Compound & Symmetry & Functional & Remark & Energy of mixing from LiGaI4 and LiAlI4 in the I-4 structure [meV/atom] \\
\hline
Li2AlGaI8 & C2 & DFT (LDA) & doubtful: it includes the strain energy of another functional's geometry & 0.097 \\